At the HSE06 level, the complex formed by a manganese-for-gallium substitution and a tin-for-gallium substitution in wurtzite GaN (P6_3mc, hexagonal) (charge 0, spin 5/2, about C1 symmetry, nucleus: Ga with 4 N at 1.90 to 1.96 Å, 3.14 Å from the atom with the most spin) (remark: the isotropic part lacks core polarization) shows an A_iso(⁶⁹Ga) of 8.14 MHz and a b(⁶⁹Ga) (axial hf term, A∥ = a + 2b) of 0.58 MHz.